Computed values

Compound & Case & Theory & Remark & Result \\
\hline
MgZnO$_2$:Sn (space group Pmc2₁) with Sn substituting 6.25% of Zn, [Sn_Zn] = 1.3×10²¹ cm⁻³ & ordered alloy, periodic dopants in charge state q = 0, undoped lattice parameters from r2SCAN, w/o SOC & TASK on r2SCAN geometries & not checked against measurements; the conduction band edge is ill-defined & doping-induced shift of the lowest level of the split conduction band edge -2.155 eV; unfolded spectral weight of the lowest component of the split conduction band minimum 24 %; ΔE$_C$ on doping, 2nd-lowest sublevel of the split edge 0.455 eV; unfolded spectral weight of the second-lowest component of the split conduction band minimum 73 % \\
S-substituted GaAlAs$_2$ (P-4m2, 1.56% of As atoms replaced, dopant density 3.4×10²⁰ cm⁻³) & ordered alloy, periodic dopants in charge state q = 0, undoped lattice parameters from r2SCAN, w/o SOC & TASK on r2SCAN geometries & not checked against measurements & doping-induced shift of the lowest level of the split conduction band edge -0.117 eV; unfolded spectral weight of the lowest component of the split conduction band minimum 39 %; ΔE$_C$ on doping, 2nd-lowest sublevel of the split edge -0.030 eV; unfolded spectral weight of the second-lowest component of the split conduction band minimum 48 %; ΔE on doping (3rd-lowest sublevel of the split CB edge) 0.114 eV; spectral weight of the third-lowest level into which the conduction band edge splits 8 % \\
heavily doped GaSb (F-43m) with 3.12% substitution of Ga by C ([C] = 5.5×10²⁰ cm⁻³) & ordered neutral dopants, r2SCAN+rVV10 lattice parameters of the pristine host, spin-orbit coupling neglected & LAK on r2SCAN geometries & not checked against measurements; the conduction band edge is ill-defined & majority-spin energy shift due to doping of the lowest-lying state of the split conduction band bottom -0.929 eV; lowest majority-spin CBM sublevel spectral weight 27 %; energy shift upon doping of the second-lowest majority-spin level of the split conduction band minimum 0.077 eV; percentage spectral weight of the second-lowest split CBM level, majority-spin channel 58 % \\
ZnO (hexagonal, P63mc) with 6.25% Ta occupancy on the Zn site (2.6×10²¹ cm⁻³) & dopants neutral and periodically arranged, cell fixed at undoped r2SCAN, Wyckoff site symmetry 1, no SOC & LAK on r2SCAN geometries & not checked against measurements; the host is distorted throughout the cell; another form is close in energy, and other methods may prefer it; its carriers are neither clearly free nor bound; the conduction band edge is ill-defined & doping-induced shift of the lowest level of the split conduction band edge -0.698 eV; unfolded spectral weight of the lowest component of the split conduction band minimum 57 %; ΔE$_C$ on doping, 2nd-lowest sublevel of the split edge 1.189 eV; unfolded spectral weight of the second-lowest component of the split conduction band minimum 28 % \\
4H-SiC (space group P6₃mc) with 1.56% of the C atoms replaced by Bi (7.6×10²⁰ cm⁻³) & ordered array of neutral impurities on hexagonal (h) sites, 4 nearest-neighbor Si, pure host's r2SCAN lattice, local symmetry 3m, spin-orbit coupling neglected & LAK on r2SCAN geometries & not checked against measurements; another form is close in energy, and other methods may prefer it; its carriers are neither clearly free nor bound; the conduction band edge is ill-defined & doping-induced shift of the lowest level of the split conduction band edge -0.558 eV; unfolded spectral weight of the lowest component of the split conduction band minimum 19 %; ΔE$_C$ on doping, 2nd-lowest sublevel of the split edge -0.150 eV; unfolded spectral weight of the second-lowest component of the split conduction band minimum 11 %; ΔE on doping (3rd-lowest sublevel of the split CB edge) 0.019 eV; spectral weight of the third-lowest level into which the conduction band edge splits 63 % \\
crystalline InGaZnO$_4$ (R3m) at a substitutional Ge doping level of 3.1×10²¹/cm³ (Zn-site fraction 25%) & Ga/Zn layer-ordered crystal, periodic neutral dopants on C$_s$ sites, pristine r2SCAN cell, no SOC & r²SCAN & not checked against measurements; the host is distorted throughout the cell; the conduction band edge is ill-defined & doping-induced shift of the lowest level of the split conduction band edge -0.990 eV; unfolded spectral weight of the lowest component of the split conduction band minimum 47 %; ΔE$_C$ on doping, 2nd-lowest sublevel of the split edge 1.018 eV; unfolded spectral weight of the second-lowest component of the split conduction band minimum 44 % \\
Zn$_2$SnO$_4$ (P$_{4122}$), with 6.25% of Zn replaced by W (1.5 × 10^21 cm^-3) & neutral dopant in a periodic supercell, site coordinated by 6 O, undoped r2SCAN lattice parameters, site symmetry 2, without SOC & LAK on r2SCAN geometries & not checked against measurements & majority-spin energy shift due to doping of the lowest-lying state of the split conduction band bottom -0.129 eV; lowest majority-spin CBM sublevel spectral weight 74 %; energy shift upon doping of the second-lowest majority-spin level of the split conduction band minimum 0.139 eV; percentage spectral weight of the second-lowest split CBM level, majority-spin channel 24 % \\
heavily cadmium-doped GaAlAs$_2$ (P-4m2) with 12.5% gallium-site substitution (1.4×10²¹ cm⁻³) & ordered alloy, periodic dopants in charge state q = 0, undoped lattice parameters from r2SCAN, w/o SOC & HSE06 on r2SCAN geometries & not checked against measurements & doping-induced shift of the lowest level of the split conduction band edge 0.054 eV; unfolded spectral weight of the lowest component of the split conduction band minimum 49 %; ΔE$_C$ on doping, 2nd-lowest sublevel of the split edge 0.347 eV; unfolded spectral weight of the second-lowest component of the split conduction band minimum 41 % \\
S-substituted GaAlAs$_2$ (P-4m2, 3.12% of As atoms replaced, dopant density 6.8×10²⁰ cm⁻³) & ordered alloy, periodic dopants in charge state q = 0, undoped lattice parameters from r2SCAN, w/o SOC & LAK on r2SCAN geometries & not checked against measurements & doping-induced shift of the lowest level of the split conduction band edge -0.200 eV; unfolded spectral weight of the lowest component of the split conduction band minimum 34 %; ΔE$_C$ on doping, 2nd-lowest sublevel of the split edge -0.046 eV; unfolded spectral weight of the second-lowest component of the split conduction band minimum 48 %; ΔE on doping (3rd-lowest sublevel of the split CB edge) 0.089 eV; spectral weight of the third-lowest level into which the conduction band edge splits 13 % \\
AlN (hexagonal, P63mc) with 6.25% Te occupancy on the N site (3.0×10²¹ cm⁻³) & periodic dopants in the neutral charge state, lattice vectors of the r2SCAN-relaxed undoped host, spin-orbit effects omitted & LAK on r2SCAN geometries & not checked against measurements; the structure may be peculiar to so small a cell; the conduction band edge is ill-defined & doping-induced shift ΔE of the lowest sublevel of the split CB edge for minority-spin electrons -1.008 eV; weight of the conduction band minimum (CBM) state in its lowest split level, minority spin 35 %; shift due to doping of the second-lowest minority-spin level arising from the splitting of the conduction band minimum (CBM) 0.576 eV; spectral weight of the 2nd-lowest sublevel of the split CB edge for minority spin 45 % \\
4H-SiC (P63mc) with a substitutional Mg concentration of 3.0×10²¹/cm³ (6.25% of Si lattice sites) & neutral impurity under periodic boundary conditions, cubic-like (k) site surrounded by 4 C, site-symmetry group 3m, cell held at the undoped r2SCAN lattice, without spin-orbit coupling & LAK on r2SCAN geometries & not checked against measurements; another form is close in energy, and other methods may prefer it & doping-induced shift ΔE of the lowest sublevel of the split CB edge for minority-spin electrons -0.017 eV; weight of the conduction band minimum (CBM) state in its lowest split level, minority spin 61 %; shift due to doping of the second-lowest minority-spin level arising from the splitting of the conduction band minimum (CBM) 0.340 eV; spectral weight of the 2nd-lowest sublevel of the split CB edge for minority spin 31 % \\